Computed values

1. Hf6C3N2O [C2/m], (100) surface, 6.8 Å film: WC work function 2.71 eV
2. ZrSHCl [R3m], neutral Cl vacancy, 28-atom cell, from the pure elements: PET-OMat-S (machine-learned potential) (remark: doubtful: it includes the strain energy of another functional's geometry) E_f 3.34 eV
3. Cs₂BrClF₂ [I4mm, #107], neutral Cl-site vacancy (V(Cl)), 30-atom cell: RS-DDH (remark: doubtful) computed max. energy gap near E_F 4.509 eV
4. CaYSeS [R3m], neutral Ca-on-Y antisite, 28-atom cell: r²SCAN+D3(BJ)-ATM+SOC N(E) within ~0.4 eV of E_F 0.326 states/eV per atom